Crystal & Space group & System & Functional & Remark & Result \\
\hline
trigonal RbGeVCl6(11-20) surface & P312, No. 149 & film 9.8 angstroms in thickness & DFT-LDA & - & magnetic moment 0.22 μB per atom \\
Cs2ZnSi & Cmcm & - & PET-MAD-S 1.6 (machine-learned potential) & without LO-TO splitting & highest zone-center phonon 352 cm⁻¹ \\
Sn2HgBi2 & P4/mbm & (100) surface, 4.3 Å film & HSE06 hybrid DFT & - & calculated band gap 0.00 eV \\
In3AlP2As2 & Amm2 & Sn substituting for In (site 2 of 2), 1 in 12 & vdW-DF3-opt2 & doubtful: it includes the strain energy of another functional's geometry & substitution energy 0.84 eV \\
rhombohedral Sc2PBi & R3m, No. 160 & neutral Bi interstitial, 28-atom host supercell & r2SCAN meta-GGA & - & density of states within about 0.4 eV of the Fermi level 0.475 states/eV per atom \\
Ni5Al & - & (010) film, about 11 Å thick ({110} on the underlying cubic axes), with Co for the outermost Ni & HSE06 hybrid DFT & - & calculated band gap 0.00 eV \\
tetragonal Ta3Mo2Fe(1 1 0) surface & P4/mmm, No. 123 & film 8.9 angstroms in thickness & HSE06 hybrid DFT & - & density of states within about 0.2 eV of the Fermi level 0.556 states/eV per atom; spin polarisation near the Fermi level 2.62 %; largest spin moment on one atom 2.546 μB \\
tetragonal TiAgAl2(1 0 0) surface & I-4m2, No. 119 & film 5.8 angstroms in thickness & DFT (PBEsol) & - & surface energy 1.75 J/m² \\
Ti2Ru3Ni2Al3 & P4mm & (110) surface, 4.3 Å film & r2SCAN meta-GGA & - & calculated band gap 0.00 eV \\
tetragonal V2MoAu(1 1 0) surface & P4/mmm, No. 123 & film 6.6 angstroms in thickness & HISS & - & work function 4.67 eV \\
tetragonal MgTiPdIn & P4mm, No. 99 & neutral missing In atom, 32-atom host supercell & N12 & - & density of states within about 0.4 eV of the Fermi level 0.892 states/eV per atom \\
Y4O & Pm-3m & Lu substituting for Y (12-fold site), 1 in 32 & DFT (PBEsol) & - & density of states within about 0.4 eV of the Fermi level 1.111 states/eV per atom \\